First-principles data

Calculations on an O atom (bonded to 1 In, 1 Ga and 2 Zn; 2.93 Å from the defect) at interstitial H (charge -1; as a hydroxyl; nearest metals Ga at 2.4 Å, Zn at 2.5 Å, In at 3.1 Å, Ga at 3.4 Å and Zn at 3.6 Å) in low-density amorphous structure of InGaZnO₄ at 5.53 grams per cubic centimetre with r2SCAN (remark: such values missed their lab check; a learned potential made the glass; metals trap two of the electrons, and in HSE06 such forms are almost never as stable as charge +1; includes a lasting rearrangement of the glass) yield an oxygen-17 quadrupolar coupling C_Q of -2.36 MHz and a quadrupolar asymmetry parameter ηQ of 0.87.